Calculated properties

r2SCAN meta-GGA gives CaEuReH6 (F-43m) a V/N of 11 Å³ per atom. r²SCAN+U predicts that YFe2O4 (P-1) has a 24 component of the elastic stiffness tensor in Voigt notation of 0.2 GPa, a 25 component of the elastic stiffness tensor in Voigt notation of 0.9 GPa, a 26 component of the elastic stiffness tensor in Voigt notation of -0.3 GPa, a 34 component of the elastic stiffness tensor in Voigt notation of 1.5 GPa, a 35 component of the elastic stiffness tensor in Voigt notation of 0.5 GPa and a 36 component of the elastic stiffness tensor in Voigt notation of -2.0 GPa. r2SCAN meta-GGA predicts that La6Ru2In (C2/m) has a hyperbolic spectral bandwidth Δ(ħω) of 0.00 eV and an average imaginary part of the interband relative permittivity (800–2500 nm) of 40. r²SCAN+rVV10 shifted to the HSE06 gap gives CdSb2O4 (C2/m) a n(589 nm) at 5° from the a axis of 2.19, a n (λ = 589 nm, E nearly ⊥ ab) of 2.24 and a refractive index n along [010] at λ = 589 nm of 2.35. r2SCAN meta-GGA predicts that Y6InSe3S2 (C2/m) has a formation energy of -1.8 eV/atom. r2SCAN meta-GGA gives Heusler LiNi2Ge a K0 of 148 GPa. r2SCAN meta-GGA predicts that Sc6Zn2CO (Fm-3m) has a CIELAB lightness of 74, an a* value of -2, a color parameter b* of -1 and a chroma C* of 2. r²SCAN+U predicts that BaEr2NiO5 (Immm) has an electron mass parallel to the c-axis of 0.56 m₀, an electron m* (∥ a) of 0.81 m₀ and an electron effective mass along b of 0.99 m₀. r2SCAN meta-GGA predicts that LaMgPt4Al2 (R-3m) has a ρλ product along the least favorable axis of 22.9 ×10⁻¹⁶ Ω m². r2SCAN meta-GGA predicts that FeB2 (Pmmn) has a small-sphere absorption in water over the 400–700 nm range of 9.7 μm²/μm³ and a small-sphere absorption in water over the 700–1350 nm range of 5.4 μm²/μm³. r2SCAN meta-GGA predicts that LaCeGeSi (Amm2) has a first-neighbor distance r(Si–Si) of 2.46 Å, a first-neighbor distance r(Ge–Ge) of 2.59 Å, a minimum Ce–Si interatomic distance of 3.08 Å, a minimum La–Ge interatomic distance of 3.13 Å, a minimum Ce–Ge interatomic distance of 3.14 Å and a minimum La–Si interatomic distance of 3.17 Å. r2SCAN meta-GGA predicts that Sc2Ru5SnB2 (P4/mbm) has an imaginary part of the interband dielectric function at 0.5 eV of 76, an imaginary part of the interband dielectric function at 0.75 eV of 49, an imaginary part of the interband dielectric function at 1 eV of 30, an imaginary part of the interband dielectric function at 1.25 eV of 19, an imaginary part of the interband dielectric function at 1.5 eV of 14 and an imaginary part of the interband dielectric function at 2 eV of 11.